DFT results

crystal  case  theory  remark  result
amorphous mixed oxide of indium, gallium and zinc in the atomic proportions 2:1:2  O atom (bonded to 2 In and 2 Zn; 3.20 Å from the defect) at interstitial H (charge +1; as a hydroxyl; nearest metals Zn at 2.5 Å, Zn at 2.5 Å, Zn at 2.5 Å, In at 2.6 Å and In at 2.7 Å)  DFT (r2SCAN)  such values missed their lab check; a learned potential made the glass; the structure isn't a minimum in HSE06  electric quadrupole coupling constant C_Q of the O-17 nucleus -1.48 MHz; asymmetry parameter η of the electric field gradient tensor 0.64
gallium-doped Hf$_{0.5}$Zr$_{0.5}$O$_{2}$, monoclinic P21/c polymorph, 12.5% cation-site substitution, 3.12% of O sites vacant as compensation  film constrained in plane to the (111) net of the polar phase, biaxially strained by +2%, own lowest-energy orientation, alloy modeled by one Hf$_{14}$Zr$_{14}$Ga$_{4}$O$_{62}$ SQS  r²SCAN+rVV10  -  cell volume normalized per cation site 33.32 Å³; σ$_{∥}$ (mean in-plane stress, tensile positive) -0.2 GPa
hydroxylated monoclinic HfO2(001), with 7.6 bridging OH per nm²  surface O atom (bonded to 2 Hf, and to Hf of the adsorbate; 0.1 Å below the adsorbate-free surface's top heavy atom; O-Hf 2.05 to 2.15 Å, O-adsorbate Hf 2.03 Å; one of 2 alike) beside the adsorbed product of the step O-H* + O-Hf(NEtMe)3* → (O)2Hf(NEtMe)2* + HNEtMe (earlier: Hf(NEtMe)4 binds at O-H and loses NEtMe as HNEtMe), coverage 0.95 per nm²  PBEsol ΔSCF on r²SCAN+rVV10 geometries  its lab check passed, but had no case like this; the product may have lower forms  O 1s core-electron binding energy (CEBE) from the adsorbate-free substrate's vacuum level on a scale anchored to one measured line 535.16 eV; binding energy offset of the oxygen 1s photoemission peak from the substrate's own peak -0.25 eV
gas-phase reaction HfCl3(OMe) → HfCl2(OMe) + Cl  -  a collision-limit estimate on r²SCAN-D4//PBE0-D3(BJ)  not checked against measurements  log10 of an upper bound on the high-pressure rate constant in s⁻¹ at 200 °C -38.3; log10 of an upper bound on the high-pressure rate constant in s⁻¹ at 300 °C -28.5; log10 of an upper bound on the high-pressure rate constant in s⁻¹ at 400 °C -21.6